Calculated properties

r2SCAN gives V₃Fe₂C₂ in I4/mmm a shear modulus μ of 139 GPa and a Young's modulus (Y) of 342 GPa.